DFT results

Calculations on a surface Zn atom (bonded to 3 O, and to 3 F of the adsorbate; 1.5 Å below the adsorbate-free surface's top heavy atom) beside reacted MoF6 (turned into F6MoO (with O from the slab, on Zn)) on wurtzite ZnO(10-10) hydroxylated to 3.0 terminal and 3.0 bridging OH plus 3.0 adsorbed H2O per nm² (surface coverage 0.75 nm⁻²) with HSE06 ΔSCF on r2SCAN+rVV10 geometries (remark: its lab check passed, but had no case like this; its calibration, in a metal, may not carry over; other products may be lower) yield an EB(Zn 2p3/2) (adsorbate-free surface E_vac = 0, calibrated to one experimental line) of 1026.12 eV.

With RPBE ΔSCF on r2SCAN+rVV10 geometries, we obtain for a Zn atom (in C2H5Zn; bonded to C, and to 3 Co of the surface) of the adsorbed product of the step ZnEt2 → ZnEt* + Et* on bare Co(0001) slab (surface coverage 1.19 nm⁻²) (remark: its lab check passed, but had no case like this; its calibration, in a metal, may not carry over; the product may have lower forms) a Zn 2p3/2 core-level binding energy (CLBE, Fermi-level reference, aligned to one measured peak) of 1021.13 eV.

With PBEsol ΔSCF on r2SCAN+rVV10 geometries, we obtain for a Zn atom (in C2H5Zn; bonded to C, and to 2 O and Ga of the surface) of reacted ZnEt2 (split into C2H5Zn (on Ga and O) and C2H5 (on Ga)) on pristine β-Ga2O3(010) (surface coverage 0.73 nm⁻²) (remark: its lab check passed, but had no case like this; the surface is metastable, as it has a lower form; its calibration, in a metal, may not carry over; other products may be lower) an EB(Zn 2p3/2) (adsorbate-free surface E_vac = 0, calibrated to one experimental line) of 1028.50 eV.